First-principles data

Compound  Symmetry  Functional  High-frequency dielectric constant ε∞  Ionic part of the relative permittivity  Refractive index  Birefringence  sub-gap reflectivity R  Electronic contribution to the polarizability [Å³ per formula unit]
SrMgSF2  P4mm  r2SCAN meta-GGA  3.06  4.49  1.75  0.107  0.074  8.48